According to EAM (force field), Fe₆Co₂PdPtNi₆ (Fmm2) has an isotropic shear modulus μ (Hill approximation) of 50.61 GPa, a Young's modulus (Voigt–Reuss–Hill average) of 136.8 GPa, a highest zone-center phonon frequency of the computed cell of 295.1 1/cm, an alloy formation enthalpy from the Pmm2 parent compounds Fe₃CoPtNi₃ and Fe₃CoPdNi₃ of 4.913 meV per atom, a Poisson's ratio νH in the Hill approximation of 0.352 and a vL (polycrystal) of 4.727 km/s.
At the MACE-MPA-0 (machine-learned potential) level, Ta5Ru3 (P4/mmm) (remark: doubtful: the cell is unstable against strain in DFT) shows an isotropic shear modulus μ (Hill approximation) of 63.84 GPa, a Young's modulus (Voigt–Reuss–Hill average) of 177.0 GPa, a C11 of 319.6 GPa, a C12 of 230.1 GPa, a C13 of 223.1 GPa and a C33 of 345.4 GPa.
According to PET-OMat-S (machine-learned potential), YScRuAg (P4mm) has an isotropic shear modulus μ (Hill approximation) of 34.21 GPa, a Young's modulus (Voigt–Reuss–Hill average) of 90.36 GPa, a C11 of 163.6 GPa, a C12 of 47.60 GPa, a C13 of 63.47 GPa and a C33 of 96.51 GPa.
At the PET-OMat-S (machine-learned potential) level, Ta3NbW5 (Imm2) shows an isotropic shear modulus μ (Hill approximation) of 79.43 GPa, a Young's modulus (Voigt–Reuss–Hill average) of 214.5 GPa, a highest zone-center phonon frequency of the computed cell of 220.8 1/cm, an alloy formation enthalpy from the I4/mmm parent compounds Nb₄W₅ and Ta₄W₅ of -0.446 meV per atom, a Poisson's ratio νH in the Hill approximation of 0.350 and a vL (polycrystal) of 4.516 km/s.
At the PET-MAD-S 1.6 (machine-learned potential) level, Ag4Al2Ga (Pm) shows an isotropic shear modulus μ (Hill approximation) of 25.19 GPa, a Young's modulus (Voigt–Reuss–Hill average) of 68.87 GPa, a highest zone-center phonon frequency of the computed cell of 310.0 1/cm, an alloy formation enthalpy from the R3m parent compounds Ag₄Al₃ and Ag₄Ga₃ of 1.586 meV per atom, a Poisson's ratio νH in the Hill approximation of 0.367 and a vL (polycrystal) of 3.906 km/s.
According to rigid-ion Morse (force field), Mg4ZrTi3O12 (P-1) has an isotropic shear modulus μ (Hill approximation) of 101.8 GPa, a Young's modulus (Voigt–Reuss–Hill average) of 257.8 GPa, a highest zone-center phonon frequency of the computed cell of 861.3 1/cm, a Poisson's ratio νH in the Hill approximation of 0.266, a vL (polycrystal) of 8.761 km/s and a transverse acoustic velocity vT in polycrystalline form of 4.949 km/s.
At the MACE-MPA-0 (machine-learned potential) level, CaPbSn₂TeS₃ (C2/m) shows an isotropic shear modulus μ (Hill approximation) of 22.51 GPa, a Young's modulus (Voigt–Reuss–Hill average) of 58.39 GPa, a highest zone-center phonon frequency of the computed cell of 226.5 1/cm, a Poisson's ratio νH in the Hill approximation of 0.297, a vL (polycrystal) of 3.845 km/s and a transverse acoustic velocity vT in polycrystalline form of 2.067 km/s.
According to PET-MAD-S 1.6 (machine-learned potential), TiV₃C₂P₂ (P3m1) has an isotropic shear modulus μ (Hill approximation) of 146.4 GPa, a Young's modulus (Voigt–Reuss–Hill average) of 356.5 GPa, a C11 of 351.4 GPa, a C12 of 117.6 GPa, a C13 of 139.4 GPa and a C33 of 409.0 GPa.
According to PET-MAD-S 1.6 (machine-learned potential), CdHgZn₂Te₃Se (Pm) has an isotropic shear modulus μ (Hill approximation) of 17.60 GPa, a Young's modulus (Voigt–Reuss–Hill average) of 46.65 GPa, a highest zone-center phonon frequency of the computed cell of 196.8 1/cm, an alloy formation enthalpy from the Pm parent compounds CdHgZn₂Te₄ and CdHgZn₂Se₄ of -4.485 meV per atom, a Poisson's ratio νH in the Hill approximation of 0.325 and a vL (polycrystal) of 3.309 km/s.
At the MACE-MPA-0 (machine-learned potential) level, zircon-type LaVO₄ shows an isotropic shear modulus μ (Hill approximation) of 33.88 GPa, a Young's modulus (Voigt–Reuss–Hill average) of 91.94 GPa, a C11 of 175.9 GPa, a C12 of 36.82 GPa, a C13 of 78.24 GPa and a C33 of 264.1 GPa.
According to PET-OMAD-S (machine-learned potential), Ru₄RhAl₅ (P4/mmm) has an isotropic shear modulus μ (Hill approximation) of 102.4 GPa, a Young's modulus (Voigt–Reuss–Hill average) of 262.7 GPa, a C11 of 309.2 GPa, a C12 of 147.7 GPa, a C13 of 147.2 GPa and a C33 of 309.8 GPa.
At the PET-OMat-S (machine-learned potential) level, ZnIn₂Se₃S (Cm) shows an isotropic shear modulus μ (Hill approximation) of 19.37 GPa, a Young's modulus (Voigt–Reuss–Hill average) of 49.24 GPa, a highest zone-center phonon frequency of the computed cell of 283.2 1/cm, an alloy formation enthalpy from the P4̄2m parent compounds ZnIn₂Se₄ and ZnIn₂S₄ of 1.796 meV per atom, a Poisson's ratio νH in the Hill approximation of 0.271 and a vL (polycrystal) of 3.560 km/s.
At the PET-OMAD-S (machine-learned potential) level, Ta5Nb3W8 (Cmm2) shows an isotropic shear modulus μ (Hill approximation) of 65.71 GPa, a Young's modulus (Voigt–Reuss–Hill average) of 179.7 GPa and a Poisson's ratio νH in the Hill approximation of 0.368.
According to PET-OMat-S (machine-learned potential), CoNi₄Ag₃ (Cmmm) has an isotropic shear modulus μ (Hill approximation) of 51.02 GPa, a Young's modulus (Voigt–Reuss–Hill average) of 136.8 GPa, a highest zone-center phonon frequency of the computed cell of 242.2 1/cm, a Poisson's ratio νH in the Hill approximation of 0.340, a vL (polycrystal) of 4.683 km/s and a transverse acoustic velocity vT in polycrystalline form of 2.304 km/s.
At the DFT (PBEsol) level, Ge₅Si₇ (Pmm2) shows an isotropic shear modulus μ (Hill approximation) of 57.52 GPa, a Young's modulus (Voigt–Reuss–Hill average) of 140.3 GPa, a Poisson's ratio νH in the Hill approximation of 0.220 and an empirical Vickers hardness estimate of 8.685 GPa.
According to SevenNet-0 (machine-learned potential), NiCuSn6 (R-3) has an isotropic shear modulus μ (Hill approximation) of 3.66 GPa, a Young's modulus (Voigt–Reuss–Hill average) of 10.75 GPa, a C11 of 72.76 GPa, a C12 of 57.81 GPa, a C13 of 51.34 GPa and a C33 of 62.69 GPa.
At the PET-OMAD-S (machine-learned potential) level, Y₆Cu₆TeSe₂ (P6̄2m) shows an isotropic shear modulus μ (Hill approximation) of 26.71 GPa, a Young's modulus (Voigt–Reuss–Hill average) of 71.58 GPa, a highest zone-center phonon frequency of the computed cell of 269.5 1/cm, an alloy formation enthalpy from the P6̄m2 parent compounds Y₂Cu₂Te and Y₂Cu₂Se of 3.502 meV per atom, a Poisson's ratio νH in the Hill approximation of 0.340 and a vL (polycrystal) of 4.208 km/s.
At the GFN1-xTB (tight binding) level, SiGe₄C₃ (I4̄2m) shows an isotropic shear modulus μ (Hill approximation) of 67.97 GPa, a Young's modulus (Voigt–Reuss–Hill average) of 172.3 GPa, a C11 of 192.2 GPa, a C12 of 86.47 GPa, a C13 of 90.32 GPa and a C33 of 193.9 GPa.
At the PET-MAD-S 1.6 (machine-learned potential) level, Sr₂CuGa (R3m) shows an isotropic shear modulus μ (Hill approximation) of 14.91 GPa, a Young's modulus (Voigt–Reuss–Hill average) of 38.01 GPa, a C11 of 50.78 GPa, a C12 of 20.11 GPa, a C13 of 15.97 GPa and a C33 of 47.55 GPa.
According to DFT (r2SCAN), Al2PSb (Pmn21) has an isotropic shear modulus μ (Hill approximation) of 39.34 GPa, a Young's modulus (Voigt–Reuss–Hill average) of 99.27 GPa, a Poisson's ratio νH in the Hill approximation of 0.262, an empirical Vickers hardness estimate of 5.941 GPa, a vL (polycrystal) of 5.911 km/s and a transverse acoustic velocity vT in polycrystalline form of 3.359 km/s.
At the DFT (r2SCAN) level, LiSrSb (P4/nmm) shows an isotropic shear modulus μ (Hill approximation) of 25.86 GPa, a Young's modulus (Voigt–Reuss–Hill average) of 62.42 GPa, a C11 of 77.35 GPa, a C12 of 13.72 GPa, a C13 of 23.48 GPa and a C33 of 47.82 GPa.
According to PET-OMAD-S (machine-learned potential), Au₂CuSn₄ (C2/m) has an isotropic shear modulus μ (Hill approximation) of 15.85 GPa, a Young's modulus (Voigt–Reuss–Hill average) of 44.30 GPa, a Poisson's ratio νH in the Hill approximation of 0.397, a vL (polycrystal) of 3.047 km/s, a transverse acoustic velocity vT in polycrystalline form of 1.257 km/s and a θD from the mean sound velocity of 151.0 K.
According to MEAM (force field), CoNi₂ (Immm) has an isotropic shear modulus μ (Hill approximation) of 91.80 GPa, a Young's modulus (Voigt–Reuss–Hill average) of 239.2 GPa, a Poisson's ratio νH in the Hill approximation of 0.303, a vL (polycrystal) of 6.048 km/s, a transverse acoustic velocity vT in polycrystalline form of 3.217 km/s and a θD from the mean sound velocity of 481.2 K.
At the MACE-MPA-0 (machine-learned potential) level, Ba₃Mg₆Pt₃Ag₂Au (Fmm2) shows an isotropic shear modulus μ (Hill approximation) of 19.57 GPa, a Young's modulus (Voigt–Reuss–Hill average) of 50.83 GPa, a highest zone-center phonon frequency of the computed cell of 250.3 1/cm, an alloy formation enthalpy from the I4mm parent compounds BaMg₂PtAu and BaMg₂PtAg of -0.207 meV per atom, a Poisson's ratio νH in the Hill approximation of 0.299 and a vL (polycrystal) of 3.140 km/s.
According to PET-OMat-S (machine-learned potential), V2WPd12 (I4/m) has an isotropic shear modulus μ (Hill approximation) of 67.84 GPa, a Young's modulus (Voigt–Reuss–Hill average) of 181.2 GPa, a C11 of 258.2 GPa, a C12 of 120.9 GPa, a C13 of 164.2 GPa and a C33 of 240.4 GPa.
According to DFT (PBEsol), KAgRuCl₆ (P312) has an isotropic shear modulus μ (Hill approximation) of 5.82 GPa, a Young's modulus (Voigt–Reuss–Hill average) of 15.57 GPa, a C11 of 33.07 GPa and a C12 of 20.04 GPa.
At the Stillinger-Weber (force field) level, CdHg₄S₂Se₃ (Cm) shows an isotropic shear modulus μ (Hill approximation) of 23.27 GPa, a Young's modulus (Voigt–Reuss–Hill average) of 61.43 GPa, a highest zone-center phonon frequency of the computed cell of 354.1 1/cm, an alloy formation enthalpy from the Cm parent compounds Cd₅S₂Se₃ and Hg₅S₂Se₃ of 2.323 meV per atom, a Poisson's ratio νH in the Hill approximation of 0.320 and a vL (polycrystal) of 3.418 km/s.
At the PET-OMAD-S (machine-learned potential) level, TiNb₃Mo₂Al₄ (P1) shows an isotropic shear modulus μ (Hill approximation) of 65.84 GPa, a Young's modulus (Voigt–Reuss–Hill average) of 172.0 GPa, a highest zone-center phonon frequency of the computed cell of 368.0 1/cm, an alloy formation enthalpy from the C2/m parent compounds Ti₂MoAl₂ and Nb₂MoAl₂ of -3.934 meV per atom, a Poisson's ratio νH in the Hill approximation of 0.306 and a vL (polycrystal) of 6.015 km/s.
According to DFT (PBEsol), KRbAsOF5 (Imm2) has an isotropic shear modulus μ (Hill approximation) of 8.32 GPa, a Young's modulus (Voigt–Reuss–Hill average) of 21.83 GPa, a highest zone-center phonon frequency of the computed cell of 850.5 1/cm, an alloy formation enthalpy from the I4mm parent compounds Rb₂AsOF₅ and K₂AsOF₅ of 2.824 meV per atom, a Poisson's ratio νH in the Hill approximation of 0.312 and a vL (polycrystal) of 2.968 km/s.
At the MACE-MPA-0 (machine-learned potential) level, Ta₄Cr₃WN₄ (I4mm) shows an isotropic shear modulus μ (Hill approximation) of 112.1 GPa, a Young's modulus (Voigt–Reuss–Hill average) of 296.3 GPa, a highest zone-center phonon frequency of the computed cell of 440.6 1/cm, an alloy formation enthalpy from the P4/nmm parent compounds TaCrN and TaWN of 1.222 meV per atom, a Poisson's ratio νH in the Hill approximation of 0.322 and a vL (polycrystal) of 5.607 km/s.
According to PET-OMat-S (machine-learned potential), TiPt₂Al (P4/mmm) has an isotropic shear modulus μ (Hill approximation) of 61.96 GPa, a Young's modulus (Voigt–Reuss–Hill average) of 166.5 GPa, a C11 of 214.9 GPa, a C12 of 135.2 GPa, a C13 of 168.3 GPa and a C33 of 252.9 GPa.
According to PET-MAD-S 1.6 (machine-learned potential), Cd3Zn2SeTe4 (Imm2) has an isotropic shear modulus μ (Hill approximation) of 17.53 GPa, a Young's modulus (Voigt–Reuss–Hill average) of 46.31 GPa, a Poisson's ratio νH in the Hill approximation of 0.320, a vL (polycrystal) of 3.429 km/s, a transverse acoustic velocity vT in polycrystalline form of 1.763 km/s and a θD from the mean sound velocity of 186.9 K.